Computed values

Calculations on a neutral O interstitial in CoNi2Cu5 (Pm) (32-atom cell, from the pure elements) with hybrid DFT (HSE06) (remark: doubtful: it includes the strain energy of another functional's geometry) yield a ΔEf of 0.87 eV.
Calculations on a Sc₃Zr(110) slab (P4/mmm) (film 9.0 angstroms in thickness) with hybrid DFT (HSE06) yield a D(E) averaged from about 0.2 eV below to about 0.2 eV above EF of 1.236 states/eV per atom.